First-principles data

1. Mn substituting for Si at the (011) twin boundary in MnP-type NiSi, 1.51 solute atoms per nm²: GGA-PBEsol (remark: not checked against measurements; the solute's site lies off the boundary plane) segregation energy from the same sort of site in bulk NiSi (negative if bound) (most stable site) 0.15 eV